Calculations on an α-In₂Se₃-structured In₂S₃ single layer (in a form with sixfold metals and the middle anion moved towards a lower metal, on the polar form's lattice) with r²SCAN+rVV10 (remark: not checked against measurements) yield a total energy minus that of the polar structure of -25.54 meV per 5-atom cell.